First-principles data

| Formula | Symmetry | System | Method | Remark | γ_surf [J/m²] |
|---|---|---|---|---|---|
| Ir6CoGa5 | Immm | (001) facet, film 19.1 angstroms in thickness | HSE06 | doubtful: it includes the strain energy of another functional's geometry | 1.78 |
| ScAsTe | Pnma | (010) facet, film 9.7 angstroms in thickness | MACE-MPA-0 (machine-learned potential) | - | 0.73 |
| CsRbPdS2 | Imm2 | (100) surface, 11.0 Å film | HSE06 | - | 0.61 |
| CaLaPdAu | F-43m | (110) facet, film 10.2 angstroms in thickness | HSEsol+SOC | doubtful: it includes the strain energy of another functional's geometry | 0.82 |
| ZrTa8Nb2 | C2/m | (001) facet, film 7.1 angstroms in thickness | r²SCAN+D3(BJ)+SOC | doubtful: it includes the strain energy of another functional's geometry | 3.16 |
| CsAuS | Cmcm | (010) facet, film 8.4 angstroms in thickness | r2SCAN | - | 0.23 |
| Co4Ni3 | P63/m | (0001) facet, film 4.0 angstroms in thickness | r2SCAN | - | 2.20 |
| Mg5Y | R32 | (10-10) surface, 9.6 Å film | HSE06 | doubtful: it includes the strain energy of another functional's geometry | 0.82 |
| YB2C | Pbam | (100) facet, film 13.4 angstroms in thickness | PET-OMAD-S (machine-learned potential) | - | 2.51 |
| BaCuGe3 | I4mm | (100) facet, film 9.0 angstroms in thickness | PET-OMat-S (machine-learned potential) | - | 0.55 |
| WPt8 | I4/mmm | (001) facet, film 7.8 angstroms in thickness | r²SCAN+SOC | doubtful: it includes the strain energy of another functional's geometry | 2.31 |
| TaMoN | Cm | (010) facet, film 7.3 angstroms in thickness | optB88-vdW | doubtful: it includes the strain energy of another functional's geometry | 2.89 |
| InGa4As4Sb | Cm | (010) facet, film 6.2 angstroms in thickness | PBEsol | - | 0.64 |
| CsAgBr2 | P4/nmm | (100) surface, 10.4 Å film | PET-MAD-S 1.6 (machine-learned potential) | - | 0.18 |
| Mg4Rh3Cu | I4/mmm | (100) facet, film 8.7 angstroms in thickness | HISS | doubtful: it includes the strain energy of another functional's geometry | 1.53 |
| BaMgGaSn2 | I-4m2 | (100) facet, film 7.0 angstroms in thickness | PET-OMAD-S (machine-learned potential) | - | 0.57 |